First-principles data

Within GGA-PBEsol, the In<sub>2</sub>GaTe<sub>2</sub>Se(11-20) surface (space group P3m1) (8.4 Å thick) is found to have a specific surface energy of 0.30 J m-2.

the C14 HfAl<sub>2</sub>(10-10) surface (9.1 Å thick) was studied in MACE-MPA-0 (machine-learned potential), where its specific surface energy equals 1.66 J m-2.

Within PET-OMAD-S (machine-learned potential), the (010) surface of InGaN2 (space group Cm) (5.0 Å film) is found to have a specific surface energy of 1.56 J m-2.

Within GGA-PBEsol, the trigonal Te(10-11) surface (12.6 Å thick) (remark: doubtful: the cells may differ in a second way, such as a distortion that only some of them made, so their differences needn't come from the stated change) is found to have a specific surface energy of 0.32 J m-2.

the β-Sn(001) surface (space group I4<sub>1</sub>/amd) (6.3 Å thick) was studied in DFT-LDA (remark: doubtful: it includes the strain energy of another functional's geometry), where its specific surface energy equals 0.45 J m-2. Measurements on Sn (I41/amd) find a mean surface energy of 0.685 J/m² (solid-vapour, at the melting point).

Within GGA-PBE, the Heusler FeCo<sub>2</sub>Ge(110) surface (space group Fm-3m) (8.1 Å thick) is found to have a specific surface energy of 1.61 J m-2.

Within PET-OMat-S (machine-learned potential), the (11-20) surface of GaAlN2 (space group P3m1) (4.7 Å film) is found to have a specific surface energy of 2.02 J m-2.

Within EAM (force field), the (100) surface of TiTa (space group Cmmm) (4.9 Å film) is found to have a specific surface energy of 1.92 J m-2.

Within r²SCAN, the CdZn<sub>3</sub>S<sub>2</sub>Se<sub>2</sub>(11-20) surface (space group P3m1) (4.0 Å thick) (remark: doubtful: it includes the strain energy of another functional's geometry) is found to have a specific surface energy of 0.30 J m-2.

Within GGA-PBE, the WMoGeSi<sub>3</sub>(010) surface (space group Amm2) (6.9 Å thick) is found to have a specific surface energy of 2.04 J m-2.

the SnCd<sub>2</sub>F<sub>6</sub>(100) surface (space group I4/mmm) (5.9 Å thick) was studied in SevenNet-l3i5 (machine-learned potential), where its specific surface energy equals 0.37 J m-2.

the PbGeCSi(11-20) surface (space group P3m1) (5.7 Å thick) was studied in MACE-MPA-0 (machine-learned potential), where its specific surface energy equals 0.71 J m-2.

the TaRe<sub>2</sub>(110) surface (space group I4/mmm) (4.5 Å thick) was studied in GGA-PBEsol, where its specific surface energy equals 2.86 J m-2.

Within GGA-PBEsol, the TiIrO<sub>4</sub>(100) surface (space group I-4m2) (7.7 Å thick) (remark: doubtful: it includes the strain energy of another functional's geometry) is found to have a specific surface energy of 0.74 J m-2.

the fcc Pd(111) surface (11.4 Å thick) was studied in r²SCAN, where its specific surface energy equals 1.51 J m-2. In the lab, Pd (fcc, Fm-3m) shows a mean surface energy of 2.1 J/m².

Within GGA-PBEsol, the B3 AlP(110) surface (5.8 Å thick) (remark: doubtful: it includes the strain energy of another functional's geometry) is found to have a specific surface energy of 1.05 J m-2.

Within GGA-PBEsol, the BeCoNiGe(110) surface (space group F-43m) (3.9 Å thick) is found to have a specific surface energy of 1.77 J m-2.

the MgCdZn<sub>2</sub>O<sub>4</sub>(010) surface (space group Amm2) (4.0 Å thick) was studied in MACE-MPA-0 (machine-learned potential), where its specific surface energy equals 2.16 J m-2.

the Al<sub>2</sub>Cu(100) surface (space group C2/m) (20.1 Å thick) was studied in PET-MAD-S 1.6 (machine-learned potential), where its specific surface energy equals 1.06 J m-2.

Within PBEsol+D3(BJ), the Ga<sub>2</sub>NAs(11-20) surface (space group P3m1) (3.6 Å thick) (remark: doubtful: it includes the strain energy of another functional's geometry) is found to have a specific surface energy of 0.55 J m-2.

the Rh(110) surface (space group Fm-3m) (8.0 Å thick) was studied in SevenNet-0 (machine-learned potential), where its specific surface energy equals 1.98 J m-2.

the PtPdGeSi(100) surface (space group Pmn2<sub>1</sub>) (3.6 Å thick) was studied in GGA-PBEsol, where its specific surface energy equals 1.22 J m-2.

the InGaSbAs(11-20) surface (space group R3m) (8.6 Å thick) was studied in vdW-DF2 (remark: doubtful: it includes the strain energy of another functional's geometry), where its specific surface energy equals 0.39 J m-2.

Within SevenNet-l3i5 (machine-learned potential), the HfSiO<sub>4</sub>(110) surface (space group F-43m) (8.7 Å thick) is found to have a specific surface energy of 1.49 J m-2.

the RuIr(10-10) surface (space group P-3m1) (9.4 Å thick) was studied in GGA-PBE (remark: doubtful: it includes the strain energy of another functional's geometry), where its specific surface energy equals 3.06 J m-2.

Within PET-OMAD-S (machine-learned potential), the (11-20) surface of GaAlPSb (space group R3m) (4.2 Å film) is found to have a specific surface energy of 0.51 J m-2.

Within EAM (force field), the W(111) surface (space group Im-3m) (5.5 Å thick) is found to have a specific surface energy of 3.32 J m-2. Experiment gives W (Im-3m) a mean surface energy of 2.9 J/m² (crystal-vapour).

Within MACE-MPA-0 (machine-learned potential), the SnGeO<sub>4</sub>(001) surface (space group P-42<sub>1</sub>m) (12.2 Å thick) is found to have a specific surface energy of 2.09 J m-2.

the HgCd<sub>2</sub>S<sub>2</sub>Se(11-20) surface (space group P3m1) (4.3 Å thick) was studied in MACE-MPA-0 (machine-learned potential), where its specific surface energy equals 0.18 J m-2.

the Ru<sub>2</sub>ZnSi(110) surface (space group P4/mmm) (8.2 Å thick) was studied in GGA-PBE (remark: doubtful: it includes the strain energy of another functional's geometry), where its specific surface energy equals 1.84 J m-2.

Within GGA-PBE, a (100)-oriented surface of umangite (Cu<sub>3</sub>Se<sub>2</sub>) (12.8 Å thick) is found to have a specific surface energy of 0.88 J m-2.

Within PET-OMat-S (machine-learned potential), the CoNiCu(100) surface (space group C2/m) (18.3 Å thick) is found to have a specific surface energy of 2.22 J m-2.